Simulation summary

In4LaCd [P4/mmm] | HSE06 | mean density of states in a window of roughly ±0.2 eV centred on EF 0.513 states/eV per atom
Ag2Cu3Al2 [C2/m], uniaxial [001] strain of -2% | vdW-DF | mean density of states in a window of roughly ±0.2 eV centred on EF 0.270 states/eV per atom | strain-induced change in total energy 0.584 meV per atom | σ_uniaxial (tensile > 0) -0.310 GPa
RuPt5 [C2/m] | HSE06 | mean density of states in a window of roughly ±0.2 eV centred on EF 0.956 states/eV per atom
Au2AgZn [P4/mmm], 6 GPa | HISS | mean density of states in a window of roughly ±0.2 eV centred on EF 0.225 states/eV per atom | average electron speed at the Fermi level 12.81 10⁵ m/s
Ti3Mg5 [Pmmm], lattice parameters set to Ti3In5 values | TM | mean density of states in a window of roughly ±0.2 eV centred on EF 0.764 states/eV per atom | degree of spin polarisation around EF 12.30 % | maximum site-projected spin moment 0.693 μ_B
LuAuGe [P63mc], uniaxial [1-100] strain of -1% | PBEsol | mean density of states in a window of roughly ±0.2 eV centred on EF 0.205 states/eV per atom | intraband plasma frequency ωp (isotropic average) 1.681 eV | direction-averaged ρλ 81.87 10⁻¹⁶ Ω m² | strain-induced change in total energy 0.713 meV per atom | σ_uniaxial (tensile > 0) -1.185 GPa
V2PdCuS4 [P-3m1] | r²SCAN+SOC | mean density of states in a window of roughly ±0.2 eV centred on EF 0.398 states/eV per atom
NbVMo2 [Fm-3m] | mBEEF | mean density of states in a window of roughly ±0.2 eV centred on EF 0.629 states/eV per atom | average electron speed at the Fermi level 7.115 10⁵ m/s
EuMg2Au [Cmcm] | r²SCAN+SOC | mean density of states in a window of roughly ±0.2 eV centred on EF 1.103 states/eV per atom | maximum site-projected spin moment 6.503 μ_B | maximum magnitude of the site-projected orbital moment 0.288 μ_B
CoAuBi3 [P21/m] | HISS+SOC | mean density of states in a window of roughly ±0.2 eV centred on EF 0.301 states/eV per atom
CuInSn [R-3m] | PBEsol+D3(BJ) | mean density of states in a window of roughly ±0.2 eV centred on EF 0.385 states/eV per atom
Zr2PtPd [Cmmm] | r2SCAN | mean density of states in a window of roughly ±0.2 eV centred on EF 1.011 states/eV per atom | average electron speed at the Fermi level 4.486 10⁵ m/s | intraband plasma frequency ωp (isotropic average) 6.271 eV | direction-averaged ρλ 7.115 10⁻¹⁶ Ω m²
WSn [P6/mmm] | N12-SX | mean density of states in a window of roughly ±0.2 eV centred on EF 0.395 states/eV per atom
HfNb2Al [P4/mmm], lattice parameters set to TaNb2Al values | optB88-vdW | mean density of states in a window of roughly ±0.2 eV centred on EF 0.920 states/eV per atom | average electron speed at the Fermi level 3.201 10⁵ m/s
D022 NbAl3, uniaxial [100] strain of -1.5% | WC | mean density of states in a window of roughly ±0.2 eV centred on EF 0.161 states/eV per atom | average electron speed at the Fermi level 2.903 10⁵ m/s | strain-induced change in total energy 2.418 meV per atom | σ_uniaxial (tensile > 0) -3.315 GPa
YZn3Co2 [Cmmm] | PBEsol+SOC | mean density of states in a window of roughly ±0.2 eV centred on EF 0.728 states/eV per atom | maximum site-projected spin moment 1.047 μ_B | maximum magnitude of the site-projected orbital moment 0.056 μ_B
Ga3NAs2 [P3m1], +2.4% isotropic strain within the (10-10) plane | rSCAN | mean density of states in a window of roughly ±0.2 eV centred on EF 0.081 states/eV per atom
Pt2AuMg3 [P4/mmm], 3 GPa | HSE06 | mean density of states in a window of roughly ±0.2 eV centred on EF 0.211 states/eV per atom
BaSrZn4In2Ga2 [Amm2], lattice parameters set to BaSrMg4In2Ga2 values | HISS | mean density of states in a window of roughly ±0.2 eV centred on EF 0.273 states/eV per atom
HfIn [P21/m] | PBEsol (remark: doubtful: it relaxed to a cell whose proportions differ from the given one's by over 8%) | mean density of states in a window of roughly ±0.2 eV centred on EF 0.794 states/eV per atom | average electron speed at the Fermi level 4.013 10⁵ m/s | intraband plasma frequency ωp (isotropic average) 4.603 eV | direction-averaged ρλ 11.23 10⁻¹⁶ Ω m²
AlGeTe2 [R-3m] | PBEsol | mean density of states in a window of roughly ±0.2 eV centred on EF 0.341 states/eV per atom | average electron speed at the Fermi level 7.951 10⁵ m/s
Fe2Pd3Cu [P4/mmm] | LDA | mean density of states in a window of roughly ±0.2 eV centred on EF 0.711 states/eV per atom | degree of spin polarisation around EF -56.48 % | maximum site-projected spin moment 3.115 μ_B
CaAlSi [Imma] | HSE06 | mean density of states in a window of roughly ±0.2 eV centred on EF 0.316 states/eV per atom
MoPdNi2Ge2 [P4mm], -1.5% uniaxial strain along [001] | r2SCAN | mean density of states in a window of roughly ±0.2 eV centred on EF 0.797 states/eV per atom | strain-induced change in total energy 1.548 meV per atom | σ_uniaxial (tensile > 0) -2.531 GPa
PtGe2 [Fm-3m] | BEEF-vdW | mean density of states in a window of roughly ±0.2 eV centred on EF 0.447 states/eV per atom | average electron speed at the Fermi level 7.719 10⁵ m/s | G_Hill 9.95 GPa | isotropic Young's modulus in the Voigt–Reuss–Hill (VRH) scheme 28.92 GPa | C11 121.1 GPa | C12 91.51 GPa
TiNbAl [P63/mmc], +3.6% shear, axes [11-20] and [1-100] | HSE06 | mean density of states in a window of roughly ±0.2 eV centred on EF 0.293 states/eV per atom | strain-induced change in total energy 6.290 meV per atom | τ 3.410 GPa
ScCo2Zr [Fm-3m] | v2-sregTM | mean density of states in a window of roughly ±0.2 eV centred on EF 0.441 states/eV per atom | average electron speed at the Fermi level 4.990 10⁵ m/s | degree of spin polarisation around EF 52.61 % | maximum site-projected spin moment 0.976 μ_B
Hf2Ti2CN3 [Pmm2] | rVV10 | mean density of states in a window of roughly ±0.2 eV centred on EF 0.372 states/eV per atom
BaLaSc2O6 [Fm-3m] | OFR2 | mean density of states in a window of roughly ±0.2 eV centred on EF 0.765 states/eV per atom
RbKO6 [C2/m] | r2SCAN | mean density of states in a window of roughly ±0.2 eV centred on EF 1.563 states/eV per atom
Cu3WAs2 [P-4m2], on the lattice of CrCu3As2 | MS-B86bl | mean density of states in a window of roughly ±0.2 eV centred on EF 0.284 states/eV per atom
SnSiGe2 [P3m1], 3 GPa | MS2 | mean density of states in a window of roughly ±0.2 eV centred on EF 0.052 states/eV per atom